HSE06 gives missing O atom with 2 H atoms added, near the boundary of amorphous HfO₂ on amorphous In₃GaZn₂O₈ (0.0 Å into the amorphous HfO2 from interface 2) (remark: one site in one model; one charge is only metastable; includes a wider rearrangement of the stack; this method missed its lab check) a Fermi level above the amorphous In₃GaZn₂O₈ VBM at which charge states +2 and 0 have equal formation energy of 3.39 eV.
HSE06 gives O vacancy with added N near the amorphous Al₂O₃/amorphous In₃GaZn₂O₈ interface (0.4 Å into the amorphous Al2O3 from interface 2) (remark: one site in one model; includes a wider rearrangement of the stack; this method missed its lab check) a Fermi level above the amorphous In₃GaZn₂O₈ VBM at which charge states +4 and +2 have equal formation energy of 1.45 eV and a Fermi level above the amorphous In₃GaZn₂O₈ VBM at which charge states +2 and -1 have equal formation energy of 1.85 eV.